Crystal	Case	Method	Remark	Energy required to remove the F atom to a free atom, with the Fermi level at the VBM of amorphous InGaZnO4 [eV]	Fluorine binding energy (positive when bound, relative to the free atom) for a midgap Fermi level in amorphous InGaZnO4 [eV]	Eb(F) at EF = EC of a-InGaZnO4 (vs. free F atom, Eb > 0 means bound) [eV]
oxygen-vacancy–fluorine complex near the interface of an amorphous SiO2 film on amorphous InGaZnO4	2.2 Å into the amorphous InGaZnO4 from interface 2	HSE	one site in one model; the defect moves or rebonds away from this site; an unsure charge correction; a lower structure may be missing; not checked against measurements	2.06	3.37	4.69